Simulation summary

We ran DFT-r2SCAN on monoclinic AgCaTe₂ (C2, monoclinic) and found that its density is 5.44 g/cm³, its energy above competing phases is 28 meV/atom, its cohesive energy is 3.35 eV/atom and its states at Fermi level is 0.17 per eV per atom.

We ran r²SCAN+rVV10 on orthorhombic AuTh₅SiAs₃ (Imm2, orthorhombic) and found that its density is 9.80 g/cm³, its energy above competing phases is 28 meV/atom, its cohesive energy is 6.18 eV/atom and its states at Fermi level is 0.56 per eV per atom.

We ran r²SCAN+U on cubic MoLiO₂ (Fd3̄m, cubic) and found that its density is 5.48 g/cm³ and its energy above competing phases is 7 meV/atom.

We ran r²SCAN+rVV10 on rhombohedral PdCo₄ (R3̄m, rhombohedral) and found that its density is 9.77 g/cm³, its energy above competing phases is 91 meV/atom, its cohesive energy is 4.80 eV/atom and its states at Fermi level is 0.80 per eV per atom.

When tetragonal ScCuLi₂N₂ (P4̄m2, tetragonal) is calculated with DFT-PBEsol, the density is 4.07 g/cm³ and the energy above competing phases is 317 meV/atom.

When SrZnO (Cmcm) is calculated with DFT-r2SCAN, the density is 5.72 g/cm³, the energy above competing phases is 40 meV/atom, the cohesive energy is 3.99 eV/atom and the states at Fermi level is 0.10 per eV per atom.

Measurements on CaAl2O4 (phase not stated) find a density of 2.981 g/cm³ (298 K, monoclinic). When calcium ferrite-type CaAl2O4 (Pnma) is calculated with DFT-r2SCAN, the density is 3.99 g/cm³, the energy above competing phases is 31 meV/atom and the cohesive energy is 6.24 eV/atom.

We ran DFT-r2SCAN on triclinic CaSiAs₂S₆ (P1, triclinic) and found that its density is 2.66 g/cm³, its energy above competing phases is 42 meV/atom and its cohesive energy is 3.80 eV/atom.

We ran r²SCAN+rVV10 on NbAl2C3 (P-3m1) and found that its density is 4.53 g/cm³, its energy above competing phases is 163 meV/atom, its cohesive energy is 6.42 eV/atom and its states at Fermi level is 0.32 per eV per atom.

Experimentally, AlPO4 (phase not stated) has a density of 2.56 g/cm³ (specific gravity). When AlPO4 (Fddd) is calculated with r²SCAN+rVV10, the density is 1.64 g/cm³, the energy above competing phases is 49 meV/atom and the cohesive energy is 5.95 eV/atom.

We ran r²SCAN+rVV10 on monoclinic ScMgSbO₅ (Cc, monoclinic) and found that its density is 4.84 g/cm³, its energy above competing phases is 50 meV/atom and its cohesive energy is 5.58 eV/atom.

We ran DFT-r2SCAN on Ba2Au (P4/mmm) and found that its density is 5.42 g/cm³, its cohesive energy is 3.05 eV/atom and its states at Fermi level is 0.562 per eV per atom.